1. Pd5Ag2Sn [I4/mmm]: DFT-r2SCAN D_calc 11.23 g cm⁻³, E_hull (compound itself excluded from the hull) -9 meV per atom, crystal binding energy relative to isolated atoms 3.98 eV/atom, N(E_F) 0.16 per eV per atom
2. Ga2SiSe [I-42d]: DFT-r2SCAN D_calc 4.42 g cm⁻³, E_hull (compound itself excluded from the hull) 37 meV per atom, crystal binding energy relative to isolated atoms 3.53 eV/atom
3. Bi2FeZr6 [P-62m]: DFT-PBEsol D_calc 8.81 g cm⁻³, E_hull (compound itself excluded from the hull) -48 meV per atom, N(E_F) 1.00 per eV per atom
4. In3Zn2Nd2 [Cmcm]: DFT-r2SCAN D_calc 7.42 g cm⁻³, E_hull (compound itself excluded from the hull) 36 meV per atom, N(E_F) 0.29 per eV per atom